First-principles data

KCuCl2 (space group I-42d), biaxially strained by -0.75% in the (001) plane by r2SCAN -> unit-cell parameter a 7.063 Å, unit-cell parameter c 7.669 Å, calculated density 3.014 g cm⁻³, average nearest-neighbor distance ⟨d_NN⟩ 2.519 Å, shortest Cl nearest-neighbour distance 2.325 Å, longest center-to-vertex distance in the Cl coordination polyhedron 2.325 Å
Sc3Ir2Cu (space group Cmmm) by LDA (remark: doubtful: it includes the strain energy of another functional's geometry) -> formation enthalpy -0.80 eV per atom
AlSbAs2 (space group Cm) by PBEsol -> lowest optical-branch frequency at the BZ center (negative for an imaginary mode) 74.04 1/cm
Ag2ZnSnSTe3 (space group Cm) by HISS -> computed band gap 0.86 eV